Formula  Space group  System  Method  Result
CrTaAs2  P-3m1  -  r²SCAN  ρ 9.141 g/cm^3; average nearest-neighbor distance 2.571 Å; unit-cell parameter a 3.615 Å; c lattice constant 6.146 Å; mean distance between the tantalum site and the 8 closest atoms 2.744 Å
Pt3Pd2Cu  P-3m1  -  EAM (force field)  C44 52.93 GPa; νH 0.382; longitudinal acoustic velocity (polycrystalline average) 4.384 km s⁻¹; polycrystalline transverse sound velocity 1.917 km s⁻¹; elastic-constant Debye temperature TD 266.5 K
Au3CuAg2  C2/m  uniaxial [010] strain of +1.5%  PBEsol+D3(BJ)  calculated VBM–CBM gap 0.00 eV
MgHg2O3  P-3m1  -  PBEsol  density of states within about 0.2 eV of the Fermi energy 0.228 states/eV per atom
Ga2BP3  P3m1  -  PET-OMAD-S (machine-learned potential)  ΔEf -0.20 eV per atom
B2CSe  I-42d  -  SevenNet-l3i5 (machine-learned potential)  lowest optical phonon frequency at Γ (imaginary shown as negative) 246.5 cm^-1
PbPtS3Se  C2/m  -  PET-OMAD-S (machine-learned potential)  average volume per atom 23.9 Å³ per atom
BaIr2Co  R3m  -  r²SCAN  lowest optical phonon frequency at Γ (imaginary shown as negative) 48.57 cm^-1